First-principles data

crystal & symmetry & system & method & remark & highest-frequency Γ mode without LO–TO splitting [1/cm] \\
\hline
V₅Ni & Cmmm & under an applied pressure of 6 GPa & MEAM (force field) & without LO-TO splitting & 348 \\